Simulation summary

- Pt3Cu4 [I4/mmm], (101) surface, 8.2 Å film: HSEsol work function 4.98 eV
- ScAuAg, (110)-oriented slab, with a thickness of about 7 Å: r2SCAN meta-GGA work function 4.14 eV
- orthorhombic Mg2LaPt [Cmcm, No. 63], (010)-oriented surface, film 5.2 angstroms in thickness: mBEEF work function 2.71 eV
- monoclinic IrBiSe [P2_1/c, No. 14], (010)-oriented surface, film 9.5 angstroms in thickness: r2SCAN meta-GGA work function 4.59 eV
- tetragonal Ca4Al2N [I4_1/amd, No. 141], (110)-oriented surface, film 8.5 angstroms in thickness: TM work function 2.76 eV
- Ta7Ni6 [R-3m], (10-11) surface, 4.2 Å film: DFT (PBEsol) work function 4.38 eV
- tetragonal Pt2AgZn2 [P4/mbm, No. 127], (101)-oriented surface, film 10.5 angstroms in thickness: rev-vdW-DF2 work function 4.75 eV
- tetragonal MnFe4Al3 [P4/mmm, No. 123], (110)-oriented surface, film 6.0 angstroms in thickness: DFT (PBEsol) work function 4.84 eV
- tetragonal ZrNi2Al5 [I4/mmm, No. 139], (100)-oriented surface, film 4.0 angstroms in thickness: SG4 work function 4.26 eV
- tetragonal VW2GeSi5 [I4mm, No. 107], (110)-oriented surface, film 9.0 angstroms in thickness: rMS-RPBEl work function 4.16 eV
- rhombohedral V7Co6 [R-3m, No. 166], (10-11)-oriented surface, film 11.9 angstroms in thickness: DFT (PBEsol) work function 4.44 eV
- L12 TaRh3, (111)-oriented surface, film 13.3 angstroms in thickness: optPBE-vdW work function 5.14 eV
- tetragonal Pt2Ni [I4/mmm, No. 139], (001)-oriented surface, film 11.0 angstroms in thickness: rVV10 work function 5.77 eV
- tetragonal NbMo4 [I4/m, No. 87], (101)-oriented surface, film 8.6 angstroms in thickness: rev-vdW-DF2 work function 4.11 eV
- orthorhombic LaCo2Ga5 [Immm, No. 71], (100)-oriented surface, film 6.0 angstroms in thickness: BEEF-vdW work function 4.27 eV
- VPt3Zn2 [P4/mmm], (101) surface, 10.7 Å film: vdW-DF3-opt1 work function 5.03 eV
- rhombohedral SrAu3 [R-3m, No. 166], (10-10)-oriented surface, film 12.1 angstroms in thickness: r2SCAN+SOC work function 3.78 eV
- tetragonal MgPt5Ag2 [I4/mmm, No. 139], (100)-oriented surface, film 5.9 angstroms in thickness: r2SCAN meta-GGA work function 4.95 eV
- V3Mo [Cmcm], (010) surface, 16.8 Å film: r2SCAN meta-GGA work function 4.73 eV
- W2Mo2Co [Cm], (010) surface, 9.4 Å film: DFT (PBEsol) (remark: doubtful) work function 4.04 eV
- ScCr6Ge6 [P6/mmm], (10-11) surface, 11.5 Å film: r2SCAN+rVV10 (remark: doubtful: the cells may be in different spin or electronic states, so their differences needn't come from the stated change) work function 4.70 eV
- orthorhombic Ba2ZnAl2 [Immm, No. 71], (010)-oriented surface, film 6.8 angstroms in thickness: DFT (PBEsol) work function 2.73 eV
- tetragonal Ti4Ru5Al [P4/mmm, No. 123], (101)-oriented surface, film 11.9 angstroms in thickness: vdW-DF3-opt1 work function 3.84 eV
- La3Ta2N6, (101)-oriented slab, about 12 Å thick, with vanadium in place of the outermost tantalum: HSE06 hybrid DFT work function 2.74 eV
- monoclinic Ta5Pt [C2/m, No. 12], (100)-oriented surface, film 14.4 angstroms in thickness: HSE06 hybrid DFT work function 4.15 eV
- tetragonal MgCoGe [P4/nmm, No. 129], (100)-oriented surface, film 13.4 angstroms in thickness: r2SCAN meta-GGA work function 4.32 eV
- monoclinic BaCaZn [C2/m, No. 12], (010)-oriented surface, film 8.8 angstroms in thickness: DFT (PBEsol) work function 2.59 eV
- tetragonal Al8Si [I4/mmm, No. 139], (101)-oriented surface, film 10.8 angstroms in thickness: DFT (PBEsol) work function 4.26 eV
- Ni3AsS, (010)-oriented slab, ca. 13 Å thick, in the ordered crystal's own setting, outermost S sites occupied by Te: GAM work function 4.18 eV
- tetragonal Mg2HfGa5 [I4/mmm, No. 139], (100)-oriented surface, film 6.0 angstroms in thickness: HISS work function 4.10 eV
- PtPd4Ni4 [I4/mmm], (110) surface, 11.3 Å film: DFT (PBEsol) work function 5.11 eV
- tetragonal SnSe (tin selenide) [I4/mmm, No. 139], (110)-oriented surface, film 9.1 angstroms in thickness: DFT (PBEsol) work function 4.27 eV; vs measured: SnSe (Pnma): work function = 3.9 eV